DFT results

At the PBEsol level, Li2TlMnBr6 (lithium thallium manganese bromide) in P-1, no. 2 shows a bulk modulus of 15 GPa.
At the LDA level, a neutral Zn monovacancy (V_Zn) in ZnBiInS4 (zinc bismuth indium sulfide) in Imma, no. 74 (28-atom cell) (remark: doubtful) shows a calculated widest gap near the Fermi level of 0.422 eV.
According to r2SCAN, a (100) slab of Mg-La-Pd compound Mg2LaPd in Cmcm, no. 63 (10.7 Å film) has a mean distance to the nearest neighbour of 2.797 Å, a distance between the film's outermost nuclei of 8.702 Å and a shortest distance between two atoms of 2.688 Å.
According to LDA, the (110) surface of HfNbMn2 in P4/mmm (6.5 Å film) has a density of states within about 0.2 eV of the Fermi level of 1.224 states/eV per atom, a spin polarisation near the Fermi level of -37.71 % and a largest spin moment on one atom of 1.539 μB.
According to HSE12, a (010) slab of Fe-Co-Ni compound FeCo5Ni12 in Cmmm, no. 65 (10.5 Å film) (remark: doubtful: it includes the strain energy of another functional's geometry) has a surface energy of 1.28 J/m2.
According to PET-OMat-S (machine-learned potential), the Pt-Ni-Ga compound PtNi2Ga in I-4m2, no. 119 has a volume of 12.8 Å³/atom.
According to r2SCAN, a Ge-for-In substitution (Ge_In) in Pd-In compound Pd3In in Pm-3m, no. 221 (1 in 8) has a density of states within about 0.4 eV of the Fermi level of 0.689 states/eV per atom.
At the LDA level, a (001) slab of Zr-Ir compound ZrIr in Cmcm, no. 63 (4.3 Å film) shows a work function of 3.63 eV.
According to HSE06, a Co-for-Ni substitution (Co_Ni) in CCa2GeNi6 in R-3m, no. 166 (1 in 24) has a substitution energy of 0.96 eV.
At the r2SCAN+rVV10 level, Pd7Al in Fm-3m shows a density of states within about 0.4 eV of the Fermi level of 1.112 states/eV per atom.
According to HISS, a (001) slab of HfFe4Ge6 (hafnium iron germanide) in I-42m, no. 121 (13.0 Å film) has a calculated band gap of 0.62 eV.
At the PBEsol level, Ni substituting for Pd in Zr3PtPd2Al3 in P31m (1 in 6) shows a substitution energy of 0.37 eV.
According to PBEsol, the (11-20) surface of BeZn3Se4 in R3m (3.9 Å film) has a calculated band gap of 2.75 eV.
At the r2SCAN level, a (001) slab of Sr-Zn compound SrZn in Pnma, no. 62 (9.3 Å film) shows a density of states within about 0.2 eV of the Fermi level of 0.837 states/eV per atom.
According to HSE06, a (010) slab of Ca2ScBiO6 (calcium scandium bismuth oxide) in P21/c, no. 14 (8.6 Å film) has a surface energy of 1.26 J/m2.
According to PBEsol, ordered SrTe0.75S0.25 in Pm-3m, no. 221 has a calculated band gap of 1.67 eV.
According to SevenNet-0 (machine-learned potential), a W-for-Ti substitution (W_Ti) (site 1 of 3) in C4Si2TaTi5 in P-3m1, no. 164 (1 in 20) has a substitution energy of 1.05 eV.
According to r2SCAN, C2GeSi3Sn2 in Pmm2, no. 25 has a lattice constant a of 3.520 Å, a lattice constant b of 3.806 Å, a lattice constant c of 10.78 Å, a density of 4.809 g/cm³, a mean distance to the nearest neighbour of 2.183 Å and a mean distance from Ge to its 4 nearest neighbours of 2.104 Å.
At the BEEF-vdW level, the Sc-Ir-Pd-Zn compound Sc4Ir2PdZn in R-3m, no. 166 shows a density of states within about 0.4 eV of the Fermi level of 0.599 states/eV per atom.
According to r2SCAN, the Br3ClPdTl2(010) surface in Amm2, no. 38 (15.2 Å film) has an ionization energy of 5.27 eV.
According to PBEsol, Cd substituting for In in Zn2InAl3O8 in R-3m (1 in 4) has a net spin moment of the cell of 1 μB and a largest spin moment on one atom of 0.119 μB.
According to r2SCAN+SOC, a neutral Te monovacancy (V_Te) (site 2 of 2) in Ag5BiTe6 (silver bismuth telluride) in C2/m, no. 12 (36-atom cell) (remark: doubtful: the cells may differ in a second way, such as a distortion that only some of them made, so their differences needn't come from the stated change) has a density of states within about 0.4 eV of the Fermi level of 0.473 states/eV per atom.
At the r2SCAN+D4 level, CdInLiSeTe2 in P1, no. 1 shows a volume of 31.0 Å³/atom.
At the AM05 level, the AsCa2I(11-20) surface in R-3m, no. 166 (10.8 Å film) (remark: doubtful: it includes the strain energy of another functional's geometry) shows a surface energy of 0.70 J/m2.
According to PBEsol, LaPt3B (lanthanum platinum boride) in P4mm, no. 99 has a formation energy of -0.89 eV/atom.
At the HSE06 level, a Fe-for-Pd substitution (Fe_Pd) (site 2 of 4) in Y2Pd9Te (yttrium palladium telluride) in P4/mmm, no. 123 (1 in 36) shows a net spin moment of the cell of 4.379 μB and a largest spin moment on one atom of 3.644 μB.
At the HISS+SOC level, As3CuGe2 in Imm2, no. 44 shows a calculated band gap of 0.00 eV.
According to r2SCAN, ZrTa3C4 in I4/mmm has a lattice constant a of 4.520 Å and a lattice constant c of 9.019 Å.
At the r2SCAN level, a Mo-for-Sc substitution (Mo_Sc) (12-fold site) in CSc4Se3 in Cmmm, no. 65 (1 in 16) shows a density of states within about 0.4 eV of the Fermi level of 0.361 states/eV per atom.
According to rVV10, chromium pentafluoride (CrF5) in C2/c, no. 15 has a calculated widest gap near the Fermi level of 1.314 eV and a calculated gap between filled and empty levels of 0.074 eV.
According to PBEsol, a Pb-for-P substitution (Pb_P) (4-fold site) in Sr2Zn2P3 (strontium zinc phosphide) in P-1, no. 2 (1 in 12) has a calculated gap between filled and empty levels of 0.000 eV.
According to mBEEF, a (110) slab of La-Sc-Al compound LaSc2Al3 in P4/mmm, no. 123 (12.2 Å film) has a work function of 3.49 eV.